{"formula": "a-SiO2 slab with 4.1 surface OH per nm²", "case": "reaction O-H* + Ru(EtCp)2 → O-Ru(EtCp)* + EtCpH (Ru(EtCp)2 = bis(ethylcyclopentadienyl)ruthenium) at a full inhibitor layer of (tert-butyl)(dimethylamino)dimethylsilane (bound by SiMe2(tBu)(NMe2) + H* → SiC6H15* + C2H7N; 2.1 per nm²), less one molecule per cell,, 1.45 nm² supercell, gas pressure 10 Pa", "xc": "transition-state theory on ωB97M-V//r2SCAN+rVV10", "remark": "not checked against measurements; a higher saddle may lie on the way; an unconfirmed saddle; one patch of a glass that a learned potential made; the slab has a lower form; with estimated vibrations", "Arrhenius activation energy of the reaction from the adsorbed state (250 °C) [eV]": 2.66, "log10 of the rate constant of the reaction from the adsorbed state in s⁻¹ (250 °C)": -14.6, "log10 of the reverse rate constant in s⁻¹ (250 °C)": 8.8, "log10 of the reaction probability per collision (250 °C)": -23.7}
{"formula": "hydroxylated monoclinic HfO2(-111), with 2.3 terminal OH and 2.3 bridging OH per nm²", "case": "reaction Mo(CO)6 → Mo(CO)5* + CO, 1.31 nm² cell, gas at 10 Pa", "xc": "transition-state theory on HSE06-D3(BJ)//r2SCAN+rVV10", "remark": "r2SCAN+rVV10 missed its lab check on sticking probabilities; with estimated vibrations", "Arrhenius activation energy of the reaction from the adsorbed state (250 °C) [eV]": 1.29, "log10 of the rate constant of the reaction from the adsorbed state in s⁻¹ (250 °C)": 0.8, "log10 of the reverse rate constant in s⁻¹ (250 °C)": 2.4, "log10 of the reaction probability per collision (250 °C)": -8.4}
{"formula": "bare TiN(100)", "case": "reaction Mo(cht)(CO)3 → Mo(cht)(CO)2* + CO* (and then CO leaves to the gas; Mo(cht)(CO)3 = tricarbonyl(cycloheptatriene)molybdenum) at a full inhibitor layer of pyridine (bound by pyridine → C5H4N* + ½ H2; 4.5 per nm²), less one molecule per cell,, 1.78 nm² cell, gas at 10 Pa", "xc": "transition-state theory on rev-vdW-DF2//r2SCAN+rVV10", "remark": "not checked against measurements; a spectator ligand has slipped on or left its metal; an unconfirmed saddle; its electronic state is in doubt; with estimated vibrations", "Arrhenius activation energy of the reaction from the adsorbed state (250 °C) [eV]": 1.90, "log10 of the rate constant of the reaction from the adsorbed state in s⁻¹ (250 °C)": -7.5}
{"formula": "bare Cu(111) surface", "case": "reaction Ru(tmm)(CO)3 → Ru(CO)3* + tmm* (Ru(tmm)(CO)3 = tricarbonyl(trimethylenemethane)ruthenium) at a full inhibitor layer of butanoic acid (bound by nPrCOOH → C4H7O2* + ½ H2; 6.1 per nm²), 1.48 nm² supercell, gas pressure 10 Pa", "xc": "transition-state theory on r2SCAN+rVV10", "remark": "not checked against measurements; a surface atom is drawn up, over an unknown barrier; from a constrained structure, not a true saddle; its electronic state is in doubt; the inhibitors move aside, over an unknown barrier; with estimated vibrations", "Arrhenius activation energy of the reaction from the adsorbed state (250 °C) [eV]": 3.82, "log10 of the prefactor of the reaction from the adsorbed state in s⁻¹ (250 °C)": 13.3, "log10 of the rate constant of the reaction from the adsorbed state in s⁻¹ (250 °C)": -23.5, "log10 of the reaction probability per collision (250 °C)": -38.3}
{"formula": "bare Ru(0001)", "case": "reaction TiBr4 → TiBr4* (between the inhibitors) at a full inhibitor layer of (dimethylamino)trimethylsilane (bound by SiMe3(NMe2) → SiC5H14N* + ½ H2; 1.9 per nm²), 1.57 nm² cell, gas at 10 Pa", "xc": "transition-state theory on optB88-vdW//r2SCAN+rVV10", "remark": "not checked against measurements; from a constrained structure, not a true saddle; the adsorbed precursor is ionized, so this holds only at about one per cell; the inhibitors move aside, over an unknown barrier; the top may be a constrained point on the way into the layer; with estimated vibrations", "Arrhenius activation energy of the reaction from the adsorbed state (400 °C) [eV]": 0.06, "log10 of the rate constant of the reaction from the adsorbed state in s⁻¹ (400 °C)": 12.4, "log10 of the forward rate per site in s⁻¹, ignoring the reverse reaction (400 °C)": 4.0}
{"formula": "bare W(110) surface", "case": "reaction C8H10N* + H2 → PhNMe2 + H* at a full inhibitor layer of N,N-dimethylaniline (bound by PhNMe2 → C8H10N* + ½ H2; 2.0 per nm²), 1.48 nm² supercell, gas pressure 10 Pa", "xc": "transition-state theory on rev-vdW-DF2//r2SCAN+rVV10", "remark": "r2SCAN+rVV10 missed its lab check on layers' densities and losses", "Arrhenius activation energy of the reaction from the adsorbed state (250 °C) [eV]": 0.42, "log10 of the rate constant of the reaction from the adsorbed state in s⁻¹ (250 °C)": 5.9, "log10 of the reaction probability per collision (250 °C)": -14.3}